DFT results

trigonal In$_5$SbSe$_9$ (P31m) | r2SCAN+D3(BJ) | calculated energy band gap 0.48 eV
trigonal Sn$_2$PbS$_3$ (P$\bar{3}$m1), -1.5% uniaxial strain along [1-100] | MACE-MPA-0 (machine-learned potential) | strain energy 0.765 meV per atom | longitudinal stress in uniaxial tension (+) or compression (−) -0.625 GPa
monoclinic C$_3$H$_6$Te (P2$_1$/c) | r2SCAN+D3(BJ) | density ρ 2.543 g/cm³ | mean nearest-neighbour distance 1.183 Å | cell parameter a 10.38 Å | b lattice parameter 3.837 Å | c 11.71 Å | angle between the a and c axes of the conventional cell 108.3 °
V6WFe (Amm2), +1% biaxial strain in the (001) plane | DFT-PBEsol | volume 12.9 Å³/atom
tetragonal PbSnPd$_5$ (P4/mmm), +0.5% uniaxial strain along [001] | DFT-PBEsol | volume 17.5 Å³/atom
Y8C2BiPb3 (Amm2), -0.8% biaxial strain in the (001) plane | DFT-PBEsol | volume 25.4 Å³/atom
monoclinic Al$_5$BNP$_3$As$_2$ (Pm), +1% biaxial strain in the (100) plane | PET-MAD-S 1.6 (machine-learned potential) | volume 18.0 Å³/atom
cubic FeMnRb$_2$C$_6$N$_6$ (Fm$\bar{3}$m), +1% uniaxial strain along [111], other dimensions held | DFT-PBEsol | density of electronic states g(E) within roughly 0.4 eV on either side of the Fermi level 0.265 states/eV per atom | spin polarization near the Fermi level -91.63 % | maximum spin magnetic moment on a single atom 0.807 μB | strain energy 0.471 meV per atom | longitudinal stress in uniaxial tension (+) or compression (−) 0.942 GPa
triclinic C$_6$H$_4$F$_8$N$_2$O$_6$ (P$\bar{1}$) | rVV10 (remark: doubtful) | conduction-band effective mass 7.67 m₀
AlB4N3P2 (R3m) | DFT-HSE06 | calculated energy band gap 1.26 eV
triclinic C$_{28}$H$_{14}$Cl$_2$N$_4$ (P$\bar{1}$) | rVV10 | enthalpy of formation -0.02 eV/atom
triclinic ordered Mg$_{0.5}$Zn$_{0.5}$S (P1), Cm order | DFT-r2SCAN | calculated energy band gap 3.32 eV
rhombohedral ordered Cd$_{0.375}$Mg$_{0.625}$Te (R3m) | PET-MAD-S 1.6 (machine-learned potential) | enthalpy of formation -0.90 eV/atom
trigonal Ni$_2$CeMgP$_2$ (P$\bar{3}$m1) | DFT-HSE06 | enthalpy of formation -1.05 eV/atom
orthorhombic TiCdO$_3$ (Pmc2$_1$) | MACE-MPA-0 (machine-learned potential) | enthalpy of formation -2.38 eV/atom; vs lab value: TiCdO3 (phase not stated): formation enthalpy = -1231.8 kJ/mol (298 K)
orthorhombic Ru$_6$TaHf$_2$Sc$_3$ (Cmmm) | DFT-PBEsol | density of electronic states g(E) within roughly 0.4 eV on either side of the Fermi level 0.366 states/eV per atom | polycrystalline shear modulus in the Voigt-Reuss-Hill approximation 97.56 GPa | VRH Young's modulus 250.3 GPa | Hill-averaged Poisson ratio 0.283 | aggregate compressional wave velocity V$_P$ 5.404 km/s | transverse elastic wave velocity in the polycrystal 2.974 km/s